Crystal; Case; Theory; Remark; Mean Bader charge before the modification (surface O bonded to 1 H of the added atoms) [e]; Mean Bader charge after the modification (surface O bonded to 1 H of the added atoms) [e]; Mean length of the intact back bonds to Hf before the modification (surface O bonded to 1 H of the added atoms) [Å]; Mean length of the intact back bonds to Hf after the modification (surface O bonded to 1 H of the added atoms) [Å]
HF/a-HfO2 (coverage 5.0 nm⁻², clean starting surface); 1.20 nm^2 surface supercell; r²SCAN+rVV10; "a rebuilt layer, which a real surface needn't reach; one patch of a glass that a learned potential made"; -1.29; -1.29; 2.044; 2.201